Computed values

At the PBEsol on r2SCAN geometries level, Ag on Zr's site in amorphous Ni50Zr50 (mean over sites) (remark: the same calculation in r2SCAN missed its lab check; a learned potential made the glass; only 1 site gave a value; sites were chosen for an easy hop of the host's atom) shows a Q − Q_self for the vacancy hop, with Zr as the self-diffusing atom (barrier difference less binding) of 0.33 eV.